compound; symmetry; theory; spin-orbit-induced spin splitting in the valence band [meV]; spin-splitting parameter α of the valence band [eV Å]; conduction-band spin splitting Δc [meV]; spin-splitting strength α in the conduction band [eV Å]
K5NaBr6; C2/m; r2SCAN+SOC; 0.00; 0.00; 0.00; 0.00